First-principles data

Within DFT-LDA, Li5TiNAs2 in P4/mmm is found to have a density of states within about 0.2 eV of the Fermi energy of 0.160 states/eV per atom.